[r2SCAN] cubic AlNi (Pm-3m, no. 221), tensile axis ∥ [210], all other σij = 0 (remark: not checked against measurements; approximate; only a few wavevectors were tested): true stress at the onset of the first instability (soft phonon mode) = 22.2 GPa, nominal tensile strain at the onset of instability = 28.3 %
[r2SCAN] cubic RuSi (Pm-3m, no. 221), stretched along [100] with all other stress components relaxed to a constant 8 GPa hydrostatic pressure, stress and strain in excess of their hydrostatic values (remark: not checked against measurements; approximate; only a few wavevectors were tested): true stress at the onset of the first instability (soft phonon mode) = 30.8 GPa, nominal tensile strain at the onset of instability = 8.9 %